First-principles data

compound; system; functional; remark; result
amorphous InGaZnO₄ cooled from the melt at 3 K/ps; Ga atom (bonded to 4 O at 1.79 to 1.89 Å), defect-free, quenched sample 5; LAK on r²SCAN geometries; "such values missed their lab check; a learned potential made the glass"; quadrupole coupling C_Q of ⁷¹Ga -20.1 MHz
zinc-blende BP; Ta replacing B (TaB), neutral, 2 unpaired electrons, 1e20 defects/cm³; HSE06 (partly with r²SCAN force constants) + T-matrix and Boltzmann transport; "the same calculation in r2SCAN missed its lab check; leaves out scattering by the defect's spin or reorientation; from a small supercell, whose images affect the defect strongly"; "mean phonon-defect scattering rate from the force-constant change alone (1.5 THz) 0.22 ns⁻¹; mean phonon-defect scattering rate from the force-constant change alone (2 THz) 0.71 ns⁻¹; mean phonon-defect scattering rate from the force-constant change alone (3 THz) 4.2 ns⁻¹; mean phonon-defect scattering rate from the force-constant change alone (4 THz) 19 ns⁻¹; mean phonon-defect scattering rate from the force-constant change alone (6 THz) 190 ns⁻¹; mean phonon-defect scattering rate from the force-constant change alone (8 THz) 200 ns⁻¹"